| Compound | Symmetry | Functional | E_form [eV atom⁻¹] |
|---|---|---|---|
| K3 O4 V1 | P2_13 | r2SCAN meta-GGA | -2.4 |
| Na2 S3 Si1 | Cmc2_1 | r2SCAN+rVV10 | -1.2 |
| PbBi2O6 | P-31m | r2SCAN meta-GGA | -1.0 |
| Dy1 Fe1 Ni1 Si2 | I-4m2 | DFT (PBEsol) | -0.8 |
| SmRhSb | Pnma | r2SCAN meta-GGA | -1.1 |
| Ac1 F1 O1 | F-43m | r2SCAN meta-GGA | -4.1 |
| Na1 Se4 Si1 Y1 | Ama2 | r2SCAN meta-GGA | -1.3 |
| EuSF | P4/nmm | r2SCAN meta-GGA | -2.9 |
| Cd1 Cu2 I4 | I-42m | optB86b-vdW | -0.3 |
| SrV2O6 | C2/m | r2SCAN+rVV10 | -2.8 |
| Ca1 Cl6 Cs2 Mg1 | P-3m1 | r2SCAN+rVV10 | -2.5 |
| Ba1 Ga1 H1 Sn1 | P3m1 | r2SCAN meta-GGA | -0.6 |